DFT-r2SCAN run on β-gallia (C2/m, #12), Ti_Ga defect, on the Ga site with 6 O neighbours at a mean 2.00 Å, net spin 0 μB at charge +1 and 1 μB at charge 0 (remark: such energies were too low in their lab check) finished: Franck-Condon photoionization energy for electron release from charge 0 = 0.99 eV
DD-r2SCAN run on HZO (Pc, #7), S_O defect, on the O site with 2 Hf + 2 Zr neighbours at a mean 2.19 Å, net spin 1 μB at charge +5 and 0 μB at charge +4, in a metastable form at charge +5 (remark: it has rearranged away from the named sites; one charge is never the lowest (negative U); an unsure charge correction; a lower structure may be missing; the host also self-traps holes; such values missed their lab check) finished: vertical photoionization energy for hole emission from charge state +5 = 1.63 eV
DD-r2SCAN run on wurtzite ZnO (P63mc), Pt on Zn's site, net spin 0 μB at charge 0 and 1 μB at charge -1, in a metastable form at charge 0 (remark: a lower electronic state was found; such values missed their lab check) finished: Franck-Condon photoionization energy for electron release from charge -1 = 1.67 eV, vertical emission energy for radiative hole capture at charge state -1 = 1.68 eV
DFT-HSE06 run on monoclinic ZrO2 (P21/c), interstitial O, net spin 1 μB at charge +1 and 0 μB at charge 0 (remark: one charge is never the lowest (negative U); the host also self-traps holes; such energies were too low in their lab check) finished: vertical photoionization energy for hole emission from charge state +1 = 2.73 eV
DFT-r2SCAN run on alpha-quartz GeO2 (P3121), interstitial H, net spin 0 μB at charge +1 and 1 μB at charge 0 (remark: one charge is never the lowest (negative U); such energies were too low in their lab check) finished: Franck-Condon photoionization energy for electron release from charge 0 = 2.26 eV, vertical emission energy for radiative hole capture at charge state 0 = 1.96 eV
HISS run on diamond cubic Si (Fd-3m), Al on Si's site next to N on Si's site, net spin 0 μB at charge 0 and 1 μB at charge -1 (remark: such values missed their lab check) finished: Franck-Condon photoionization energy for electron release from charge -1 = 1.02 eV, vertical emission energy for radiative hole capture at charge state -1 = 0.40 eV
DFT-HSE06 run on wurtzite AlN (P63mc), Si on Al's site next to a vacancy of N, net spin 1 μB at charge -1 and 0 μB at charge -2, in a metastable form at charge -2 (remark: one charge is never the lowest (negative U); such energies were too low in their lab check) finished: Franck-Condon photoionization energy for electron release from charge -2 = 0.99 eV, vertical emission energy for radiative hole capture at charge state -2 = 4.61 eV
DFT-r2SCAN run on rutile titania (P42/mnm, #136), Mn_Ti defect, net spin 4 μB at charge -1 and 5 μB at charge -2 (remark: depends on the cell's size; such energies were too low in their lab check) finished: Franck-Condon photoionization energy for electron release from charge -2 = 1.25 eV
DFT-r2SCAN run on IGZO (P2/m, #10), V_Ga-Al_Ga complex, with its cations ordered, net spin 1 μB at charge 0 and 0 μB at charge -1 (remark: the spin is unsure; one charge is never the lowest (negative U); such energies were too low in their lab check) finished: Franck-Condon photoionization energy for electron release from charge -1 = 1.67 eV, vertical emission energy for radiative hole capture at charge state -1 = 0.12 eV
HISS run on zinc-blende GaAs (F-43m), N on As's site next to interstitial H, net spin 1 μB at charge 0 and 0 μB at charge -1, in a metastable form at charge -1 (remark: such values missed their lab check) finished: Franck-Condon photoionization energy for electron release from charge -1 = 0.49 eV, vertical emission energy for radiative hole capture at charge state -1 = 1.23 eV
DFT-r2SCAN run on wurtzite beryllia, V_O defect, net spin 0 μB at charge -2 and 1 μB at charge -3 (remark: a lower electronic state was found; one charge is never the lowest (negative U); such energies were too low in their lab check) finished: Franck-Condon photoionization energy for electron release from charge -3 = 2.72 eV, vertical emission energy for radiative hole capture at charge state -3 = 5.84 eV